Within EAM (force field), AgCu (P4/mmm, #123) (+1.5% [001] uniaxial strain) is found to have an energy relative to the unstrained cell of 0.822 meV/atom and a uniaxial stress, positive in tension of 1.212 GPa.
O6SnSr2Ti (Fm-3m, #225) (under 3 GPa pressure) was studied in LAK, where its calculated band gap equals 3.7 eV.